Simulation summary

Crystal & Space group & Method & Result \\
\hline
V5Mo2 & C2/m & PET-OMat-S (machine-learned potential) & bulk modulus 194 GPa \\
Hf3Ag & Pm-3n & DFT-PBEsol & volume 19.9 Å³ per atom \\